DFT results

Ga3MnLa (space group P4/nmm) by DFT (r2SCAN) => E_form -0.55 eV per atom
MnZnS2 (space group P-4m2) by DFT (r2SCAN) => largest local moment 4.12 μB, net magnetization 0.00 T, FM stabilisation energy against the most favourable competing order -126 meV per magnetic atom
Pb2BaTeO6 (space group Cm) by r2SCANh => E_form -1.65 eV per atom
ThCe (space group P4/nmm) by DFT (r2SCAN) => average volume per atom 30.1 Å³/atom
Cd2Pt2Mg3Sc5 (space group F-43m) by DFT (r2SCAN) => density 5.82 g/cm^3, energy above the convex hull of competing phases -4 meV per atom, energy of cohesion 3.85 eV per atom, DOS(E_F) 0.61 per eV per atom
TiLi4S4 (space group I-42m), ion: Li, by: vacancy by the learned potential PET-MAD (on structures that it relaxed and DFT didn't) => Li vacancy migration barrier from a machine-learned potential 0.24 eV, 3D percolation barrier for lithium vacancy hopping, computed with a machine-learning force field (MLFF) 0.36 eV
CeNiAl (space group P-62m) by DFT (r2SCAN) => net spin moment 0.00 μ_B/atom
V3Mo3SnSi (space group R3) by DFT-PBE => density 8.18 g/cm^3, energy above the convex hull of competing phases 37 meV per atom, energy of cohesion 5.59 eV per atom, DOS(E_F) 0.48 per eV per atom
2H-BaMnO3 (space group P63/mmc) by DFT (r2SCAN) => energy liberated on incorporation of CO2 1.28 eV per molecule, gravimetric CO2 uptake in the first step 18.3 %
Pd3BaAs2Te2 (space group R-3m) by r2SCAN+rVV10 => density 6.73 g/cm^3, energy above the convex hull of competing phases 160 meV per atom, energy of cohesion 3.99 eV per atom
Ta3CsS6 (space group P-62m) by r2SCAN+rVV10 => largest local moment 0.06 μB, net magnetization 0.02 T, abs(P(E_F)) 12 %
cadmium pyrosulfate (CdS2O7) (space group P21) by hybrid DFT (HSE06) => theoretical minimum direct energy gap 6.34 eV
C3H4O2Se (space group P21) by r2SCAN+D4 => density 2.24 g/cm^3, energy above the convex hull of competing phases 264 meV per atom
perovskite TcCaO3 by DFT-PBE => theoretical energy band gap 0.66 eV
orthorhombic perovskite lanthanum manganese oxide by DFT (r2SCAN) => largest local moment 3.39 μB, net magnetization 0.78 T, abs(P(E_F)) 100 %, FM stabilisation energy against the most favourable competing order 50.1 meV per magnetic atom [experiment: ordered moment 3.9 μB (perovskite, for Mn)]
ReMoNaO6 (space group P4/nmm) by DFT-PBE => E_form -1.86 eV per atom
AlTaO4 (space group Cmmm) by DFT (r2SCAN) => theoretical minimum direct energy gap 2.41 eV
Sr2SbAs (space group P31m) by DFT (r2SCAN) => average volume per atom 34.2 Å³/atom
Ca2VO4 (space group Cmce) by r2SCAN+U => theoretical minimum direct energy gap 0.21 eV
barium titanium trisulfide (BaTiS3) (space group P63/mmc) by HSE06 with spin-orbit coupling => ΔE_g (smallest vertical gap minus band gap, HSE06 with SOC) 0.00 eV, decrease in the HSE06 bandgap on including SOC 0.00 eV
PbLi2Rb2O4 (space group C2/m) by DFT (r2SCAN) => density 5.81 g/cm^3, energy above the convex hull of competing phases -5 meV per atom, energy of cohesion 3.65 eV per atom
Au3Er11 (space group Pnma) by DFT (r2SCAN) (remark: 4f moments left out; the magnetic order is undecided) => net spin moment 0.16 μ_B/atom
Au5TaHf4 (space group P4/n) by DFT-PBE => average volume per atom 19.2 Å³/atom
Bi2ScU3Te3 (space group P63/mcm) by r2SCAN+rVV10 => density 10.24 g/cm^3, energy above the convex hull of competing phases 42 meV per atom, energy of cohesion 4.71 eV per atom, DOS(E_F) 0.41 per eV per atom
AlLa3 (space group P63/mmc) by DFT (r2SCAN) (remark: the magnetic order is undecided) => net spin moment 0.22 μ_B/atom
silica sodalite (SiO2) (space group Im-3m) by DFT (r2SCAN) => density 1.68 g/cm^3, energy above the convex hull of competing phases 20 meV per atom, energy of cohesion 6.45 eV per atom [experiment: SiO2 (phase not stated): cohesive energy 1864.9 kJ/mol, or 6.4428 eV per atom (298 K); SiO2 (α tridymite, C2/c): density 2270 kg/m³]
beta-manganese(IV) oxide (space group P42/mnm) by r2SCAN+U+rVV10 => density 5.25 g/cm^3 [experiment: density 5.118 g/cm³ (pyrolusite (β), 298 K)]
EuHfO3 (space group R-3c) by DFT-PBE => largest local moment 6.66 μB, net magnetization 0.00 T, FM stabilisation energy against the most favourable competing order -1 meV per magnetic atom
VLa2LiO6 (space group R-3) by DFT (r2SCAN) => net spin moment 0.00 μ_B/atom
SnMgCs2 (space group Cmcm) by hybrid DFT (HSE06) => theoretical energy band gap 0.68 eV
ScYLa2O6 (space group R3) by DFT (r2SCAN) => E_form -3.76 eV per atom
Li3Co5O10 (space group C2/m) by r2SCAN+U => largest local moment 1.02 μB, net magnetization 0.00 T, FM stabilisation energy against the most favourable competing order -14 meV per magnetic atom